Calculated properties

| formula | symmetry | method | result |
|---|---|---|---|
| La2CdCoO6 | R-3 | r2SCAN+U | electrons per atom (filled shells, Co 3d) 6.9; band centre from the valence band top (filled shells, Co 3d) -3.23 eV; electrons per atom (filled shells, O 2p) 4.9; band centre from the valence band top (filled shells, O 2p) -2.00 eV |
| GaAsS4 | P21/c, No. 14 | r2SCAN+rVV10 | electrons per atom (filled shells, Ga 4s) 1.0; band centre from the valence band top (filled shells, Ga 4s) -7.46 eV; electrons per atom (filled shells, Ga 4p) 1.7; electrons per atom (filled shells, As 4s) 1.4; band centre from the valence band top (filled shells, As 4s) -12.70 eV; electrons per atom (filled shells, As 4p) 2.7 |